- O vacancy with 2 added H atoms near the amorphous HfO$_2$/amorphous InGa$_3$Zn$_2$O$_8$ interface, 1.4 Å deep in a-InGa$_3$Zn$_2$O$_8$, measured from interface 1: DFT-HSE06 (remark: one site in one model; includes a wider rearrangement of the stack; a lower structure may be missing; the passivant doesn't stay bonded at the defect; not checked against measurements) BE (positive if bound) vs. 2 separate interstitial H 4.9 Å into a-InGa$_3$Zn$_2$O$_8$, E$_F$ set at the a-InGa$_3$Zn$_2$O$_8$ VBM -0.58 eV, interstitial-H binding energy (positive if bound) relative to 2 separate H_i 4.9 Å into amorphous InGa$_3$Zn$_2$O$_8$, Fermi energy at the a-InGa$_3$Zn$_2$O$_8$ gap center -0.58 eV, binding energy of 2 H atoms relative to separate interstitials 4.9 Å into amorphous InGa$_3$Zn$_2$O$_8$ (positive if bound), Fermi level at the amorphous InGa$_3$Zn$_2$O$_8$ conduction-band edge -0.58 eV